1. MoCrO4 in Cmm2: DFT (PBEsol) density of states N(E) averaged over approximately EF ± 0.4 eV 0.316 states/eV per atom, max. atomic spin moment ms 2.396 μB
2. In₄Ga₂N₃As₃ in Cm: DFT (PBE) density of states N(E) averaged over approximately EF ± 0.4 eV 0.136 states/eV per atom
3. delta-molybdenum mononitride in P6₃mc, (0001)-plane biaxial strain: -1%: r2SCAN meta-GGA density of states N(E) averaged over approximately EF ± 0.4 eV 0.392 states/eV per atom
4. HfZrTa₂S₈ in P2/m, under uniaxial strain of -1% in the [010] direction: PBE+D3(BJ) density of states N(E) averaged over approximately EF ± 0.4 eV 0.339 states/eV per atom, strain-induced change in total energy 0.986 meV atom⁻¹, stress along the uniaxial loading direction (positive for tension) -1.609 GPa
5. Si7C6Ge in R3m, at 2 GPa: DFT-LDA (remark: doubtful) density of states N(E) averaged over approximately EF ± 0.4 eV 0.129 states/eV per atom
6. linnaeite (tricobalt tetrasulfide), (001)-plane biaxial strain: +0.75%: DFT (PBE) density of states N(E) averaged over approximately EF ± 0.4 eV 0.614 states/eV per atom
7. HfSnTe4 in Imma: SCAN density of states N(E) averaged over approximately EF ± 0.4 eV 0.484 states/eV per atom
8. TaWMo₂P₄ in Pmm2: r2SCAN meta-GGA density of states N(E) averaged over approximately EF ± 0.4 eV 0.418 states/eV per atom
9. Mg₃Ru₂ in P4₁32: MS2 density of states N(E) averaged over approximately EF ± 0.4 eV 0.460 states/eV per atom
10. TaNbV₂O₈ in P1̄, NM calculation: r2SCAN meta-GGA density of states N(E) averaged over approximately EF ± 0.4 eV 0.757 states/eV per atom
11. Hf₂Ti₅IrSi₈ in Pm, +3.6% (010) biaxial strain, out-of-plane dimension fixed: DFT (PBEsol) density of states N(E) averaged over approximately EF ± 0.4 eV 0.528 states/eV per atom, strain-induced change in total energy 40.05 meV atom⁻¹, ⟨σ∥⟩ (tension positive) 10.96 GPa
12. PdNi₆AuIn₄ in Pmm2: r2SCAN meta-GGA density of states N(E) averaged over approximately EF ± 0.4 eV 0.705 states/eV per atom
13. Hf₃Co₂Si₃ in Cmcm, (001)-plane biaxial strain: -1%: DFT (PBE) density of states N(E) averaged over approximately EF ± 0.4 eV 0.710 states/eV per atom, strain-induced change in total energy 3.671 meV atom⁻¹, ⟨σ∥⟩ (tension positive) -3.736 GPa
14. LiCuTi₄S₈ in F4̄3m, under uniaxial strain of -1% in the [111] direction: r2SCAN meta-GGA (remark: doubtful) density of states N(E) averaged over approximately EF ± 0.4 eV 0.473 states/eV per atom
15. AuCuSn₂ in P3̄m1, (0001)-plane biaxial strain: -1.5%: DFT (PBEsol) density of states N(E) averaged over approximately EF ± 0.4 eV 0.324 states/eV per atom, strain-induced change in total energy 5.306 meV atom⁻¹, ⟨σ∥⟩ (tension positive) -2.532 GPa
16. TiPt₃SSe₇ in Pm, under uniaxial strain of +2.4% in the [010] direction: DFT-LDA density of states N(E) averaged over approximately EF ± 0.4 eV 0.248 states/eV per atom
17. Zr₂TiMoSe₈ in P2/m, under uniaxial strain of -1.5% in the [010] direction: vdW-DF-cx (remark: doubtful: the average over energy may be far from the value at the Fermi level itself, and can even change the other way) density of states N(E) averaged over approximately EF ± 0.4 eV 0.456 states/eV per atom
18. TaNb6N7 in R-3, at 3 GPa: r2SCAN meta-GGA density of states N(E) averaged over approximately EF ± 0.4 eV 0.395 states/eV per atom
19. TaMoS₂Se₂ in P3m1, (0001)-plane biaxial strain: +1.5%: optB88-vdW (remark: doubtful: the average over energy may be far from the value at the Fermi level itself, and can even change the other way) density of states N(E) averaged over approximately EF ± 0.4 eV 0.363 states/eV per atom
20. Mg₅Co₉Sb₇ in P6̄: DFT (PBEsol) density of states N(E) averaged over approximately EF ± 0.4 eV 0.816 states/eV per atom
21. PbSi₅C₅Sn in P3m1: DFT (PBE) (remark: doubtful) density of states N(E) averaged over approximately EF ± 0.4 eV 0.152 states/eV per atom
22. nickel cobalt sulfide in Fd3̄m, under uniaxial strain of +0.8% in the [110] direction: DFT (PBE) density of states N(E) averaged over approximately EF ± 0.4 eV 0.537 states/eV per atom
23. orthorhombic MnAl₆, (001)-plane biaxial strain: +1.5%: DFT (PBE) density of states N(E) averaged over approximately EF ± 0.4 eV 0.349 states/eV per atom, strain-induced change in total energy 4.379 meV atom⁻¹, ⟨σ∥⟩ (tension positive) 2.958 GPa
24. MoSn3S8 in R-3m, -1.2% biaxial strain in the (0001) plane: PW91 density of states N(E) averaged over approximately EF ± 0.4 eV 0.479 states/eV per atom